Computed values

## Si dangling bond (backed by two Si and one O) with added O near the interface of HfO2/SiO2 on Si(001), 0.5 Å into the Si from interface 4, the lower (001) face of Si against SiO2
HISS results
remark: one site in one model; the site was built around H, so may be tight; a lower structure may be missing; the passivant also bonds to other atoms; includes a wider rearrangement of the stack; not checked against measurements
passivation reaction energy referenced to molecular O₂ (E_F at Si mid-gap, negative = exothermic): -3.57 eV
defect passivation reaction energy from H₂O evolving H₂, exothermic negative, E_F at midgap of Si: -0.81 eV